- Hg4SiS6 (space group Cc): HSE06 ΔHf -0.38 eV atom⁻¹
- IrYGe (space group Pnma): r2SCAN ΔHf -1.02 eV atom⁻¹
- Cd2P2Se6 (space group R-3): HSE06+D3 ΔHf -0.40 eV atom⁻¹
- SnAuTh (space group P6_3mc): r2SCAN ΔHf -0.68 eV atom⁻¹